Calculated properties

DFT-PBEsol run on Pb₂HfTiO₆ [P4/mmm], P4/mmm chemical order, 33% hetero-pairs finished: calculated VBM–CBM gap = 1.64 eV
GW (G0W0 from r2SCAN) run on CaSbAsO6 [P312] finished: calculated VBM–CBM gap = 5.77 eV